First-principles data

* low-cristobalite SiO₂ (101) facet terminated by single silanols at 4.9/nm², I atom (in HIOSb; bonded to Sb; accepting an H bond from O) of the adsorbed product of the step O-SbI2* + H2O → O-SbI(OH)* + HI (earlier: SbI3 binds at O-H and loses I as HI), surface coverage 0.61 nm⁻²: r²SCAN+rVV10 (remark: the product may have lower forms) bond length I-Sb 2.78 Å, hydrogen-bond length from H to its acceptor (accepted from O) 2.89 Å, height above the adsorbate-free surface's top heavy atom 2.3 Å